First-principles data

r²SCAN+D4 run on BiSbTeSe₂ [R3̄m] finished: E_form = -0.32 eV/atom